Computed values

## Laves phase U2Fe3Ge [P63/mmc], (0001) surface, ending in 3 Fe over U
r²SCAN results
work function: 4.33 eV